Calculated properties

- otherwise clean GaAs(111)B-2×2, reaction C2H5* → C2H5(g) (desorption of a radical) at a surface As adatom, adjacent to a bare arsenic site, in-plane cell area 1.66 nm²: r2SCAN+rVV10 (remark: not checked against measurements) desorption energy 0.70 eV